DFT results

underdense amorphous InGaZnO₄ of density 4.75 g/cm³, Zn atom (bonded to 4 O at 1.92 to 2.01 Å), melt-quench model no. 6, without defects
functional: r2SCAN with semicore states
remark: such values missed their lab check; a learned potential made the glass
⁶⁷Zn NMR quadrupolar coupling parameter C_Q: 25.2 MHz

niobium platinum germanide (NbPtGe) in Pnma, r2SCAN cell and atomic positions, with c > a > b
functional: HSE06 + Boltzmann transport with a constant relaxation time
remark: the same calculation in r2SCAN missed its lab check on Hall coefficients for a constant mean free path
295 K ordinary Hall coeff. (low field, B along a, − for electrons, + for holes): -4.80 ×10⁻¹⁰ m³/C
low-field ordinary Hall constant at 295 K for a field applied along the b direction (positive if hole-like): -7.78 ×10⁻¹⁰ m³/C
weak-field ordinary Hall constant at 295 K for a c-axis field (positive if hole-like): -1.77 ×10⁻¹⁰ m³/C
orientation-averaged normal Hall coefficient at 295 K (low field, negative for n-type conduction): -4.78 ×10⁻¹⁰ m³/C

zinc-blende SiC, hydrogen interstitial, q = -1
functional: r2SCAN + T-matrix
remark: not checked against measurements; the defect's scattering is probably a little low; a weak resonance can come from the cell's size
frequency of resonant phonon scattering: 7.2 THz

alpha-quartz SiO₂, defect pair of carbon incorporated on the silicon sublattice and tin incorporated on the silicon sublattice, charge +1, C1 symmetry, local vibrational mode: the highest of 2
functional: PBEsol at r2SCAN's lattice
remark: its lab check passed, but had no case like this
harmonic vibrational frequency: 1516 cm^-1

solid Zn4(OCH2tBu)4(Et)4, P42/n molecular crystal with 2 formula units in the primitive unit cell
functional: rev-vdW-DF2
ρ_calc: 1.430 g/cm^3
lattice constant a: 12.677 Å
lattice constant c: 10.495 Å
wavenumber of the softest optical mode at Γ: 19 cm^-1

homogeneous gas-phase protolytic reaction between CuCl and CH₃OH producing Cu(CH₃O) and HCl
functional: ωB97M-V//ωB97X-D3(BJ)
remark: this method missed its lab check on transition metals' reaction enthalpies
enthalpy of reaction at 298 K: 131.2 kJ mol⁻¹
reaction Gibbs free energy (T = 100 °C, p = 1 bar): 131.9 kJ mol⁻¹
reaction Gibbs free energy (T = 200 °C, p = 1 bar): 132.0 kJ mol⁻¹
reaction Gibbs free energy (T = 300 °C, p = 1 bar): 132.0 kJ mol⁻¹
reaction Gibbs free energy (T = 400 °C, p = 1 bar): 132.0 kJ mol⁻¹

CCH₂CHC* dissociation to CCHCHC* + H* at the (211) surface of iridium
functional: RPBE//rev-vdW-DF2
barrier height from the adsorbed reactant to the transition state: 1.20 eV

clean (0001) facet of Ru, reaction HfCp(NMe2)3 → C11H22HfN3* + H* (by C-H scission; HfCp(NMe2)3 = (cyclopentadienyl)tris(dimethylamido)hafnium) at a full inhibitor layer of iodoethane (bound by EtI → C2H4* + I* + ½ H2; 2.5 per nm²), less one molecule per cell,, supercell area 1.57 nm², p_gas = 10 Pa
functional: transition-state theory on r2SCAN+rVV10
remark: not checked against measurements; assumes that the H is carried off; with estimated vibrations
log10 of the net rate per site in s⁻¹ at 150 °C, ignoring competing reactions: 1.8
log10 of the net rate per site in s⁻¹ at 250 °C, ignoring competing reactions: 3.7
log10 of the net rate per site in s⁻¹ at 350 °C, ignoring competing reactions: 3.7

the transition state of the gas-phase protolysis SiH3N(CH3)2 + HCl → SiH2ClN(CH3)2 + H2, singlet path
functional: ωB97X-D3(BJ)
imag. freq. (abs. value): 681 cm^-1
bond length d_Si–H of the additional bond between the two reacting species: 1.84 Å
Mayer bond index of the additional Si–H bond joining the two reactants: 0.19
total Hirshfeld charge of the reactant 1 fragment: 0.26 e

a-GaZnO (Ga:Zn = 1:1), O atom (neighbours Ga at 1.82 Å (which has 3 O), Zn at 1.98 Å (4 O), Zn at 2.02 Å (5 O), Zn at 2.34 Å (5 O); 3.15 Å from the defect) at an O vacancy (charge +1; the missing O was bonded to 2 Ga and 1 Zn; nearest metals Ga at 1.8 Å, Zn at 2.2 Å, Ga at 2.9 Å, Zn at 2.9 Å and Ga at 3.2 Å)
functional: HSE06 on r2SCAN geometries
remark: a learned potential made the glass; this form is never the stable one in HSE06
site-projected s spin magnetisation (PAW sphere): 0.005 electrons
p-orbital spin population in the atom's PAW sphere: 0.058 electrons

monoclinic P21/c Hf₀.₅Zr₀.₅O₂ with 6.25% cation-site Mg doping and 3.12% of O sites vacant for charge compensation, epitaxially strained to the (001) plane of the polar phase at -2% biaxial strain, in its own lowest-energy orientation, single Hf₁₅Zr₁₅Mg₂O₆₂ SQS
functional: LDA
remark: not checked against measurements
⟨ε^S⟩, static relative permittivity: 17.2
static permittivity normal to the film at fixed strain, with its long axis along the film's normal and its twofold axis in the film's plane: 15.3
orientationally averaged ε∞: 5.01
lowest eigenvalue of the clamped static dielectric tensor: 15.3
intermediate principal static dielectric constant (strain-clamped): 17.8
greatest principal value of the static relative permittivity tensor at zero strain change: 18.4

an isolated pair of neutral Ar and W atoms, lowest electronic state found
functional: scalar-relativistic r2SCAN
highest occupied molecular orbital (HOMO) energy at r = 1.3 Å: -4.28 eV
highest occupied molecular orbital (HOMO) energy at r = 1.4 Å: -4.21 eV
highest occupied molecular orbital (HOMO) energy at r = 1.5 Å: -4.22 eV
highest occupied molecular orbital (HOMO) energy at r = 1.6 Å: -4.23 eV
highest occupied molecular orbital (HOMO) energy at r = 1.8 Å: -3.89 eV
highest occupied molecular orbital (HOMO) energy at r = 2 Å: -3.77 eV

gas-phase dissociative electron attachment e⁻ + HfCl3(OMe) → HfCl3⁻ + OCH3
functional: B2GP-PLYP-D3(BJ)//ωB97X-D3(BJ)
remark: not checked against measurements
thermodynamic energy threshold E_thr at 0 K: 4.15 eV

rutile GeO₂, antimony incorporated on the germanium sublattice, charge +1, atom: O with 2 Ge at 1.89 Å and 1 Sb at 1.96 Å, 2.0 Å from the defect
functional: r2SCAN ΔSCF
remark: such values missed their lab check
O 1s binding energy shift with respect to the pristine bulk: 0.76 eV
initial-state component of the oxygen 1s XPS chemical shift, referenced to the defect-free host: 0.76 eV
final-state term of the O 1s CLS (referenced to the defect-free bulk): 0.00 eV

Se-site-doped 2H-MoSe₂ (P63/mmc) with an atomic ratio As/(Se + As) of 1% (3.2×10²⁰ cm⁻³), bulk layered compound, periodic impurities in the neutral charge state, lattice vectors from r2SCAN+rVV10 before doping, SOC off
functional: LAK on r2SCAN+rVV10 geometries
remark: the same calculation in HSE06 missed its lab check
calculated dopant-induced band-gap change ΔEg between host-derived band edges: -0.030 eV

SiH₂CH₃_ads → SiHCH₃_ads + H_ads on silicon-terminated Mo₃Si(110)
functional: harmonic transition-state theory on RPBE//rev-vdW-DF2
200 °C forward rate constant, log10(k/s⁻¹): 11.3
300 °C forward rate constant, log10(k/s⁻¹): 11.6
400 °C forward rate constant, log10(k/s⁻¹): 11.9